DFT results

Task: estimate the GGA-PBEsol result for LiNO3 (space group R-3c, #167) (+2.25% uniaxial strain along [11-20], other dimensions held).
Answer: average nearest-neighbor distance ⟨dNN⟩ 1.434 Å, shortest O nearest-neighbour distance 1.261 Å and longest O–neighbour distance in the first coordination sphere 1.261 Å

Q: What does PBE+D3(BJ) give for CdCl2 (space group R-3m, #166) (+3% biaxial strain in the (0001) plane, other dimensions held)?
A: The average nearest-neighbor distance ⟨dNN⟩ is 2.685 Å, the shortest Cd nearest-neighbour distance is 2.685 Å and the longest Cd–neighbour distance in the first coordination sphere is 2.685 Å.